Computed values

Crystal  Symmetry  System  Theory  Result
wurtzite gallium nitride  -  Mn_{Ga}-Li_{Ga}, charge -1, Cs symmetry, local vibrational mode: the 7th highest of 7, in a phonon gap  r2SCAN  fractional contribution of the defect's lithium atom to the kinetic energy of the mode 0.82; angle between the c axis and the displacement of the defect Li atom 64 degrees
4H-silicon carbide  -  Sc_{Si}-B_{Si}, 4H polytype, charge 0, C1 symmetry, local vibrational mode: the 3rd highest of 3, mostly of atoms other than the defect's B, in a phonon gap  r2SCAN  kinetic energy distribution (KED) fraction for one carbon atom 1.84 Å from the defect's boron 0.40; kinetic energy distribution (KED) fraction for one carbon atom 1.61 Å from the defect's boron 0.13; kinetic energy distribution (KED) fraction for one carbon atom 1.67 Å from the defect's boron 0.04; kinetic energy distribution (KED) fraction for one carbon atom 1.68 Å from the defect's boron 0.04; fractional contribution of the defect's boron atom to the kinetic energy of the mode 0.03
zinc-blende InP  F-43m  P on In's site next to Sn on In's site, charge +1, Cs symmetry, local vibrational mode: the 5th highest of 11, mostly of atoms other than the defect's P, in a phonon gap  r2SCAN  fraction of the mode's kinetic energy on one P atom 2.26 Å from the defect P (largest among 3 such atoms) 0.39; 2nd largest fractional contribution to the kinetic energy of the mode among the 3 phosphorus atoms 2.26 Å from the defect's phosphorus atom 0.23; proportion of the mode's vibrational kinetic energy localized on one P neighbor 2.26 Å from the P of the defect (3rd highest of 3 such neighbors) 0.19
zincblende gallium arsenide  -  Hᵢ-B_{Ga}, charge -1, C3v symmetry, local vibrational mode: the 4th highest of 4  r2SCAN  fractional contribution of the defect's boron atom to the kinetic energy of the mode 0.85; fractional contribution of the defect's hydrogen atom to the kinetic energy of the mode 0.07; highest single-atom kinetic energy fraction of the mode among 3 As neighbors at 2.14 Å from the defect B atom 0.02; KE(As)/KE(mode) for As at 2.14 Å from defect B (2nd highest ratio of 3 such atoms) 0.02; mode kinetic energy fraction on As at 2.14 Å from the defect B atom (3rd highest value among 3 such neighbors) 0.02; vibration angle of the defect's B atom from a ⟨111⟩ direction 0 degrees